DFT results

We ran SevenNet-l3i5 (machine-learned potential) on ScTi2Cr3 (P4/mmm) (+3.6% biaxial strain in the (001) plane) and found that its energy relative to the unstrained cell is 19.87 meV/atom and its mean in-plane stress, positive in tension is 5.569 GPa.

When Be₂SnPbSb₄ (I4̄) is calculated with HSE06, the computed band gap is 0.00 eV.

When C₉H₄BrN₃S₂ (P2₁/c) is calculated with r²SCAN+D3(BJ), the mean electron effective mass is 5.06 electron masses.

When MnFe₂Si (Fm3̄m) ((001) plane strained biaxially by -1.5%) is calculated with LDA+SOC, the density of states within about 0.2 eV of the Fermi level is 0.950 states/eV per atom, the largest spin moment on one atom is 2.312 μB and the largest orbital moment on one atom, in size is 0.011 μB.